Simulation summary

| Crystal | Symmetry | Method | Remark | min. optical phonon freq. at Γ (imag. as negative) [cm⁻¹] |
|---|---|---|---|---|
| monoclinic CoNiInSb (cobalt nickel indium antimonide) | P21, no. 4 | PBEsol | - | 80.69 |
| cubic VCrMnSi (vanadium chromium manganese silicide) | F-43m, no. 216 | PBEsol | - | 253.4 |
| tetragonal La9Ga4 intermetallic | I4/m, no. 87 | SevenNet-l3i5 (machine-learned potential) | - | 27.08 |
| rhombohedral B4PAsSb2 | R3m, no. 160 | PBEsol | - | 78.77 |
| tetragonal TaNbMoMn intermetallic | P4mm, no. 99 | PBEsol | - | 105.3 |
| tetragonal BaNiGa3 intermetallic | I4mm, no. 107 | SevenNet-l3i5 (machine-learned potential) | - | 78.81 |
| monoclinic TaNb2Al9 intermetallic | C2/m, no. 12 | PET-OMat-S (machine-learned potential) | - | 106.2 |
| hexagonal Y4InSnC2 (yttrium indium tin carbide) | P-6m2, no. 187 | PET-OMAD-S (machine-learned potential) | - | 43.05 |
| tetragonal RuIrCuAl intermetallic | P4mm, no. 99 | MACE-MPA-0 (machine-learned potential) | - | 121.4 |
| PtAl4Ge | P4/mmm | PET-MAD-S 1.6 (machine-learned potential) | - | 125.8 |
| TaAu2Cu | P4mm | PBEsol | - | 67.91 |
| trigonal Ag2Cr2TiSe6 (silver chromium titanium selenide) | P-31m, no. 162 | MACE-MPA-0 (machine-learned potential) | - | 26.65 |
| Pd2SeS3 | Pc | rVV10 | - | 27.78 |
| BiGaO3 | R-3 | PBEsol | doubtful: it relaxed to a cell whose proportions differ from the given one's by over 8% | 99.32 |
| rhombohedral CsReCl6 (cesium rhenium chloride) | R-3, no. 148 | PBEsol | - | 42.59 |
| CaZnGe | P-6m2 | MACE-MPA-0 (machine-learned potential) | - | 50.30 |
| rhombohedral CaZnAsH | R-3m, no. 166 | PET-OMat-S (machine-learned potential) | - | 72.06 |
| rhombohedral MgCd2Sn2Se5 (magnesium cadmium tin selenide) | R3m, no. 160 | MACE-MPA-0 (machine-learned potential) | - | 29.38 |
| tetragonal MnPd4 intermetallic | I4/m, no. 87 | PET-OMat-S (machine-learned potential) | not the ground state | 113.4 |
| tetragonal CaPdPtGe2 (calcium palladium platinum germanide) | P4/nmm, no. 129 | PET-MAD-S 1.6 (machine-learned potential) | - | 42.00 |
| tetragonal BaAl2Sn2 intermetallic | P4/nmm, no. 129 | PBEsol | - | 50.17 |
| Zr4NiAg | P4/mcc | PBEsol | - | 75.34 |
| tetragonal BaAu2BiSb (barium gold bismuth antimonide) | P4/nmm, no. 129 | PET-OMAD-S (machine-learned potential) | - | -38.88 |
| hexagonal Zr3Pt2PdZn3 intermetallic | P-62m, no. 189 | MACE-MPA-0 (machine-learned potential) | - | 79.34 |